Simulation summary

[GGA-PBEsol] Y₂Sc₃ (space group I4/mmm), (110) facet, 4.8 Å film: surface energy γ = 1.1 J/m2
[GGA-PBEsol] La₆GaSb₂ (space group P6̄2m), (101̄0) facet, 14.7 Å film: surface energy γ = 0.9 J/m2